Simulation summary

r2SCAN+rVV10 gives the reaction O-[C5H15N2Si]* + HfCl4 → O-HfCl3* + [C5H15N2Si]Cl at a full inhibitor layer of tris(dimethylamino)(methyl)silane (bound by SiMe(NMe2)3 + H* → SiC5H15N2* + C2H7N; 1.4 per nm²), less one molecule per cell, on amorphous SiO₂ film surface with an areal OH density of 4.1/nm² (supercell area of 1.45 nm²) (remark: one patch of a glass that a learned potential made; the slab has a lower form) a TS bond length of the reacting Si–Cl pair of 2.32 Å, a TS bond length of the reacting Hf–O pair of 2.19 Å, a TS bond length of the reacting Si–O pair of 1.95 Å and a TS bond length of the reacting Hf–Cl pair of 2.61 Å.

r2SCAN+rVV10 gives the reaction O-[C3H9Si]* + HfCl4 → O-HfCl3* + [C3H9Si]Cl at a full inhibitor layer of (dimethylamino)trimethylsilane (bound by SiMe3(NMe2) + H* → SiC3H9* + C2H7N; 2.7 per nm²), less one molecule per cell, on amorphous WO3 with 4.1 OH per nm² (a model of tungsten's native oxide) (1.46 nm² cell) (remark: one patch of a glass that a learned potential made) a TS bond length of the reacting Si–Cl pair of 2.76 Å, a TS bond length of the reacting Hf–O pair of 2.58 Å, a TS bond length of the reacting Si–O pair of 2.29 Å and a TS bond length of the reacting Hf–Cl pair of 2.41 Å.

r2SCAN+rVV10 predicts that the reaction O-[C3H9Si]* + GaCl3 → O-GaCl2* + [C3H9Si]Cl at a full inhibitor layer of (dimethylamino)trimethylsilane (bound by SiMe3(NMe2) + H* → SiC3H9* + C2H7N; 2.7 per nm²) on amorphous Al₂O₃ film surface with an areal OH density of 7.2/nm² (supercell area of 1.11 nm²) (remark: one patch of a glass that a learned potential made; the slab has a lower form) has a TS bond length of the reacting Si–Cl pair of 2.33 Å, a TS bond length of the reacting Ga–O pair of 1.80 Å, a TS bond length of the reacting Si–O pair of 2.31 Å and a TS bond length of the reacting Ga–Cl pair of 2.29 Å.

r2SCAN+rVV10 gives the reaction O-[C3H9Si]* + HfCl4 → O-HfCl3* + [C3H9Si]Cl at a full inhibitor layer of (dimethylamino)trimethylsilane (bound by SiMe3(NMe2) + H* → SiC3H9* + C2H7N; 2.8 per nm²) on Cu₂O(100) surface bearing 5.6 bridging OH groups per nm², representing the native oxide of copper (supercell area of 1.43 nm²) a TS bond length of the reacting Si–Cl pair of 2.30 Å, a TS bond length of the reacting Hf–O pair of 1.94 Å, a TS bond length of the reacting Si–O pair of 2.26 Å and a TS bond length of the reacting Hf–Cl pair of 2.55 Å.

r2SCAN+rVV10 predicts that the reaction O-[C5H13O2Si]* + MoO2Cl2 → O-MoO2Cl* + [C5H13O2Si]Cl* at a full inhibitor layer of trimethoxy(propyl)silane (bound by Si(nPr)(OMe)3 + H* → SiC5H13O2* + CH4O; 2.3 per nm²), less one molecule per cell, on hydroxylated monoclinic ZrO2(-111), with 4.5 bridging OH per nm² (1.33 nm² cell) has a TS bond length of the reacting Si–Cl pair of 2.64 Å, a TS bond length of the reacting Mo–O pair of 1.82 Å, a TS bond length of the reacting Si–O pair of 2.31 Å and a TS bond length of the reacting Mo–Cl pair of 2.82 Å.

r2SCAN+rVV10 gives the reaction O-[C5H13O2Si]* + MoCl5 → O-MoCl4* + [C5H13O2Si]Cl at a full inhibitor layer of trimethoxy(propyl)silane (bound by Si(nPr)(OMe)3 + H* → SiC5H13O2* + CH4O; 2.0 per nm²) on amorphous TiO2 with 4.1 OH per nm² (1.46 nm² cell) (remark: an unconfirmed saddle; one patch of a glass that a learned potential made) a TS bond length of the reacting Si–Cl pair of 2.43 Å, a TS bond length of the reacting Mo–O pair of 1.97 Å, a TS bond length of the reacting Si–O pair of 1.86 Å and a TS bond length of the reacting Mo–Cl pair of 2.49 Å.